When TiWPtAl3 (Amm2) (-3% uniaxial strain along [010]) is calculated with PBEsol+DMFT, the largest persistent d-electron local moment in the paramagnet is 0.104 μB, the maximum instantaneous local moment of a d shell is 1.600 μB and the quasiparticle mass enhancement is 1.079.